Simulation summary

The reaction OH* + CF3COOH → O2CCF3* + H2O on amorphous SiO2 with 4.1 OH per nm² (1.45 nm² cell, gas at 10 Pa) was studied in transition-state theory on optB88-vdW//r2SCAN+rVV10 (remark: r2SCAN+rVV10 missed its lab check on sticking probabilities; one patch of a glass that a learned potential made; the slab has a lower form), where its Arrhenius activation energy referenced to the adsorbed state at 250 °C equals 1.12 eV, its log10(k/s⁻¹) from the adsorbed state at 250 °C equals 0.8, its log10 of the reverse rate constant in s⁻¹ at 250 °C equals 4.7 and its log10 of the probability of reaction per gas-surface collision at 250 °C equals -7.3.

The reaction Ta(NMe2)5 → C10H29N5Ta* + H* (by C-H scission; Ta(NMe2)5 = pentakis(dimethylamido)tantalum) at a full inhibitor layer of bis(dimethylamino)dimethylsilane (bound by SiMe2(NMe2)2 → SiC6H17N2* + ½ H2; 1.9 per nm²), less one molecule per cell, on clean (0001) surface of ruthenium (1.57 nm² slab cell, gas phase at 10 Pa) was studied in transition-state theory on optB88-vdW//r2SCAN+rVV10 (remark: not checked against measurements; with estimated vibrations), where its Arrhenius activation energy referenced to the adsorbed state at 250 °C equals 0.40 eV, its log10(k/s⁻¹) from the adsorbed state at 250 °C equals 5.8, its log10 of the reverse rate constant in s⁻¹ at 250 °C equals 8.7 and its log10 of the probability of reaction per gas-surface collision at 250 °C equals -1.4.

The reaction [C3H7O]* + Mo(CO)6 → [C3H7O]Mo(CO)5* + CO at a full inhibitor layer of isopropanol (bound by iPrOH + OH* → C3H7O* + H2O; 3.6 per nm²) on a-Al2O3 with a surface OH coverage of 7.2 per nm² (1.11 nm² slab cell, gas phase at 10 Pa) was studied in transition-state theory on rev-vdW-DF2//r2SCAN+rVV10 (remark: not checked against measurements; one patch of a glass that a learned potential made; the slab has a lower form; with estimated vibrations), where its Arrhenius activation energy referenced to the adsorbed state at 250 °C equals 1.80 eV, its log10(k/s⁻¹) from the adsorbed state at 250 °C equals -5.0, its log10 of the reverse rate constant in s⁻¹ at 250 °C equals 10.7 and its log10 of the probability of reaction per gas-surface collision at 250 °C equals -19.4.

The reaction [C4H9O3P]H* + HfCl4 → [C4H9O3P]HfCl3* + HCl at a full inhibitor layer of butylphosphonic acid (bound by BuPO3H2 → PC4H10O3* + ½ H2; 5.6 per nm²) on clean (100) surface of TiN (1.78 nm² slab cell, gas phase at 10 Pa) was studied in transition-state theory on rev-vdW-DF2//r2SCAN+rVV10 (remark: not checked against measurements; from a constrained structure, not a true saddle; its electronic state is in doubt; with estimated vibrations), where its Arrhenius activation energy referenced to the adsorbed state at 250 °C equals 5.10 eV and its log10(k/s⁻¹) from the adsorbed state at 250 °C equals -37.5.

Within transition-state theory on rev-vdW-DF2//r2SCAN+rVV10, the reaction HfCp(NMe2)3 → C11H22HfN3* + H* (by C-H scission; HfCp(NMe2)3 = (cyclopentadienyl)tris(dimethylamido)hafnium) at a full inhibitor layer of aniline (bound by aniline → C6H6N* + ½ H2; 2.0 per nm²) on bare W(110) (1.48 nm² cell, gas at 10 Pa) (remark: not checked against measurements; its electronic state is in doubt; with estimated vibrations) is found to have an Arrhenius activation energy referenced to the adsorbed state at 250 °C of 0.48 eV and a log10(k/s⁻¹) from the adsorbed state at 250 °C of 3.6.

The reaction Hf(NMe2)4 → Hf(NMe2)3* + NMe2* (Hf(NMe2)4 = tetrakis(dimethylamido)hafnium) at a full inhibitor layer of benzotriazole (bound by benzotriazole → C6H4N3* + ½ H2; 4.7 per nm²) on clean (111) surface of copper (1.48 nm² slab cell, gas phase at 10 Pa) was studied in transition-state theory on rev-vdW-DF2//r2SCAN+rVV10 (remark: not checked against measurements; a surface atom is drawn up, over an unknown barrier; from a constrained structure, not a true saddle; with estimated vibrations), where its Arrhenius activation energy referenced to the adsorbed state at 250 °C equals 3.62 eV, its log10(k/s⁻¹) from the adsorbed state at 250 °C equals -24.9 and its log10 of the probability of reaction per gas-surface collision at 250 °C equals -39.5.

Within transition-state theory on HSE06-D3(BJ)//r2SCAN+rVV10, the reaction O-H* + HfCp2Me2 → O-Hf(C5H5)2Me* + CH4 (HfCp2Me2 = bis(cyclopentadienyl)dimethylhafnium) at a full inhibitor layer of butanethiol (bound by BuSH + OH* → C4H9S* + H2O; 3.3 per nm²), less one molecule per cell, on a-HfO2 with a surface OH coverage of 6.7 per nm² (1.19 nm² slab cell, gas phase at 10 Pa) (remark: not checked against measurements; from a constrained structure, not a true saddle; one patch of a glass that a learned potential made; the top may be a constrained point on the way into the layer; with estimated vibrations) is found to have an Arrhenius activation energy referenced to the adsorbed state at 250 °C of 0.41 eV, a log10(k/s⁻¹) from the adsorbed state at 250 °C of 7.4, a log10 of the reverse rate constant in s⁻¹ at 250 °C of -11.0 and a log10 of the probability of reaction per gas-surface collision at 250 °C of -2.7.

The reaction N-H* + HfCl4 → N-HfCl3* + HCl at a full inhibitor layer of butylamine (bound by BuNH2 → C4H11N*; 1.7 per nm²), less one molecule per cell, on a-Si3N4 surface bearing 4.3 NH2 groups and 4.3 NH groups per nm² (1.16 nm² slab cell, gas phase at 10 Pa) was studied in transition-state theory on rev-vdW-DF2//r2SCAN+rVV10 (remark: not checked against measurements; from a constrained structure, not a true saddle; its edge-sharing tetrahedra may be unusually reactive; one patch of a glass that a learned potential made; the products lie above the transition state; the slab has a lower form; with estimated vibrations), where its Arrhenius activation energy referenced to the adsorbed state at 250 °C equals 1.00 eV, its log10(k/s⁻¹) from the adsorbed state at 250 °C equals 3.5 and its log10 of the probability of reaction per gas-surface collision at 250 °C equals 0.0.

The reaction O-H* + HfCl4 → O-HfCl3* + HCl at a full inhibitor layer of (dimethylamino)trimethylsilane (bound by SiMe3(NMe2) + H* → SiC3H9* + C2H7N; 3.0 per nm²), less one molecule per cell, on hydroxylated monoclinic ZrO2(-111) with 4.5 bridging OH nm⁻² (1.33 nm² slab cell, gas phase at 10 Pa) was studied in transition-state theory on optB88-vdW//r2SCAN+rVV10 (remark: not checked against measurements; with estimated vibrations), where its Arrhenius activation energy referenced to the adsorbed state at 250 °C equals 0.56 eV, its log10(k/s⁻¹) from the adsorbed state at 250 °C equals 7.7, its log10 of the reverse rate constant in s⁻¹ at 250 °C equals 7.6, its Arrhenius desorption energy E_des of the gaseous product, T = 250 °C equals 0.26 eV, its log10 of the rate coefficient for desorption of the gaseous product in s⁻¹ at 250 °C equals 12.7 and its log10 of the probability of reaction per gas-surface collision at 250 °C equals 0.0.